First-principles data

- BaLa₂MnO₆ (Cmcm, no. 63): r2SCAN+U heat of formation -3.1 eV/atom
- Ca₃MoO₆ (R-3, no. 148): DFT-r2SCAN heat of formation -3.0 eV/atom
- NdAlBi₂ (P-1, no. 2): r2SCAN+rVV10 heat of formation -0.6 eV/atom
- Cu₇O₃ (P2/m, no. 10): DFT-r2SCAN heat of formation -0.4 eV/atom
- BiSbF (P1, no. 1): r2SCAN+rVV10 heat of formation -1.1 eV/atom
- Zr4PtB6 (Cmmm): DFT-r2SCAN heat of formation -1.0 eV/atom
- MoN (P6₃/mmc, no. 194): DFT-r2SCAN heat of formation -0.3 eV/atom; vs experiment: MoN (phase not stated): formation enthalpy -70 kJ/mol
- SrScCoRuAg (Pm, no. 6): DFT-r2SCAN heat of formation -0.3 eV/atom
- Au₂RuTe₃ (P1, no. 1): r2SCAN+rVV10 heat of formation -0.2 eV/atom
- Gd₂Ni₂O₅ (Pmc2₁, no. 26): r2SCAN+U heat of formation -2.5 eV/atom
- Fe4V3O12 (R-3): r2SCAN+U heat of formation -2.0 eV/atom
- Nb8Fe7IrSb8 (Imm2): DFT-r2SCAN heat of formation -0.1 eV/atom
- KCu₂Cl₄F (P2₁/m, no. 11): DFT-r2SCAN heat of formation -1.3 eV/atom
- BaGeIrO6 (P-31c): DFT-r2SCAN heat of formation -1.7 eV/atom
- KScIn₂F₆ (Fm-3m, no. 225): DFT-r2SCAN heat of formation -3.0 eV/atom
- CdZn₂TeSe₂ (Imm2, no. 44): r2SCAN+rVV10 heat of formation -0.7 eV/atom
- ZnSn₂Sb₂ (C2, no. 5): HSE06+D3 heat of formation 0.0 eV/atom
- HoCoFeCl7 (C2): r2SCAN+U+rVV10 heat of formation -1.7 eV/atom
- SrRu2O4 (I41md): DFT-r2SCAN heat of formation -1.6 eV/atom
- P₂O₂Te (Cmce, no. 64): r2SCAN+rVV10 heat of formation -1.0 eV/atom
- YNiBi (P4/nmm, no. 129): DFT-r2SCAN heat of formation -0.6 eV/atom
- RbNaCoMnSe₃ (C2/m, no. 12): DFT-HSE06 heat of formation -1.1 eV/atom
- Ba₁₁Fe₆O₈(AsO₄)₈ (C2/m, no. 12): r2SCAN+U heat of formation -2.3 eV/atom
- Gd₂NbO₅ (P2₁/c, no. 14): DFT-r2SCAN heat of formation -3.4 eV/atom